Li4Fe3VO8 (R-3m), element: Fe by r2SCAN+U (U by linear response) => energy gap E_g in r2SCAN+U (Hubbard parameter computed with the same functional, without V) 2.35 eV
ferric oxychloride (FeOCl) (Cm), element: Fe by r2SCAN+U (U by linear response) => energy gap E_g in r2SCAN+U (Hubbard parameter computed with the same functional, without V) 2.29 eV; vs measured: FeOCl (Pmmn): band gap = 1.9 eV
KOs2O5F (I41md), element: Os by r2SCAN+U (U by linear response) => energy gap E_g in r2SCAN+U (Hubbard parameter computed with the same functional, without V) 1.98 eV